Simulation summary

When a C atom (bonded to 2 H, N and C) of intact adsorbed (3-aminopropyl)triethoxysilane on hydroxylated m-HfO₂(1̄11) slab with 2.3 singly coordinated and 2.3 bridge-bonded OH groups per nm² of surface (coverage 0.76 per nm²) is calculated with HSE06 ΔSCF on r²SCAN+rVV10 geometries (remark: not checked against measurements; partly dissociated, with a bond stretched by over 18%; a bond of the surface opens), the core-level C 1s binding-energy shift (relative to C bonded to 2 H, N and C in gaseous APTES) is 0.13 eV.